DFT results

| formula | symmetry | system | theory | remark | top optical phonon [cm⁻¹] |
|---|---|---|---|---|---|
| tetragonal Al4NP2Sb | P-4m2, #115 | -1.6% (110) biaxial strain | HSE06 | without LO-TO splitting | 507 |